* CH2C(O)CHC(CH)O adsorbed on Ru(0001) precovered with 3.9 CO per nm², 1.02 nm² cell: rev-vdW-DF2 shortest adsorbate-to-substrate C–Ru bond distance 2.01 angstrom, shortest adsorbate-to-substrate O–Ru bond distance 2.08 angstrom, d_max(C-C) within the adsorbate 1.48 angstrom, longest C-O bond length in the adsorbate 1.33 angstrom